Compound; Space group; System; Functional; Remark; Result
hexagonal MnIn2TiO6; No. 187; -; PET-OMat-S (machine-learned potential); -; c44 64.26 GPa
orthorhombic tridymite (SiO2); No. 20; uniaxial strain ε = +1.6% along [100]; non-SCC DFTB (tight binding); -; lowest Γ-point phonon frequency excluding acoustic modes (imaginary reported as negative) 52.39 cm-1
cubic NaPbZrNbO6; No. 216; -; SevenNet-0 (machine-learned potential); -; volume 14.0 Å³ per atom
cubic CoCuAl; No. 216; -; SevenNet-0 (machine-learned potential); without LO-TO splitting; highest Γ-point phonon frequency 311 cm-1
orthorhombic Gd6Ru2Ga; No. 71; -; PBE+U; -; "cell parameter a 9.457 Å; b 9.531 Å; c 10.47 Å"
In3Ga2SbN6; P3m1; -; GFN1-xTB (tight binding); -; lowest Γ-point phonon frequency excluding acoustic modes (imaginary reported as negative) -66.15 cm-1
Zn2Pb2As3P; R3m; -; r²SCAN; -; volume 25.9 Å³ per atom
Ti3S5Se; -; atomically thin sheet, lattice fixed to that of Hf3S5Se; optB88-vdW; doubtful; E_vac − E_VBM 6.13 eV
cubic WS3; No. 221; -; optB88-vdW; -; "average DOS within approximately ±0.2 eV of the Fermi level 0.655 states/eV per atom; mean carrier speed at the Fermi energy 5.091 10⁵ m/s"
orthorhombic InI; No. 63; -; PBEsol; -; "polycrystalline shear modulus in the Voigt-Reuss-Hill approximation 11.18 GPa; aggregate Young's modulus Y (VRH) 28.49 GPa"
HfWO5; Pm; -1.2% uniaxial strain along [001]; r²SCAN; -; calculated min. direct gap 1.342 eV
HfNi3; R-3m; -; PET-OMat-S (machine-learned potential); -; volume 12.8 Å³ per atom
tetragonal LaLuTi2O6; No. 121; lattice fixed to that of LaLuAl2O6; HSE06; -; calculated band gap 0.00 eV
trigonal Mo2SSeTe2; No. 156; (0001) biaxial strain, ε = -2%; r2SCAN+rVV10; -; relative change in the (0001) interplanar spacing 0.976 %
tetragonal PbZnO2; No. 99; +2.4% uniaxial deformation along [110], cell otherwise fixed; HSE06@PBE; -; calculated min. direct gap 3.072 eV
monoclinic Hg2SeTe; No. 12; -; LDA; doubtful: it includes the strain energy of another functional's geometry; formation enthalpy -0.02 eV atom⁻¹